DFT results

CaRuPdIn [F$\bar{4}$3m, cubic] | DFT (r2SCAN) | ρ 8.313 g/cm³ | average nearest-neighbour interatomic distance 2.865 Å | a-axis lattice constant 6.616 Å | average nearest-neighbor distance at the 8-coordinate Ca site 2.865 Å
CaInCl$_{3}$ [Cmcm, orthorhombic] | TASK | average electron effective mass 1.46 m_e
Cs$_{2}$PbCl$_{2}$At$_{2}$ [I4/mmm, tetragonal], pressurized to 1.5 GPa | DFT (r2SCAN) | static relative permittivity 8.9
BaYAgSTeSe [Cmc2$_{1}$, orthorhombic] | DFT (r2SCAN) | compression modulus 47 GPa